Computed values

Sr2MgSb2 (space group Cmc21), [001] axis strained uniaxially by -1.6% / DD-r²SCANH / calculated lowest direct bandgap 1.899 eV
Ba2AuP (space group Fm-3m) / PBEsol (remark: doubtful) / ε_∞ (isotropic average) 19.87 / orientationally averaged refractive index in the long-wavelength limit 4.458
Sc3In2GaN6 (space group P3m1), sheared by +1.12% between the [1-100] and [0001] axes / LC-ωPBE / calculated lowest direct bandgap 7.296 eV
Ca6Se3S2 (space group C2/m) / LDA / cell volume per atom 25.3 Å³/atom
Cs2Li2Cd2Se3S (space group C2) / PET-MAD-S 1.6 (machine-learned potential) / K_0 24 GPa
SrPt2ZnIn (space group I-4m2) / PET-OMAD-S (machine-learned potential) / cell volume per atom 21.0 Å³/atom
Zn2LaAs2 (space group P-3m1) / PBEsol / formation energy per atom -0.67 eV/atom
SnCdSe2 (space group P63mc), same cell size and shape as SnZnSe2 / rev-vdW-DF2 / lowest Γ-point phonon frequency excluding acoustic modes (imaginary reported as negative) 18.98 1/cm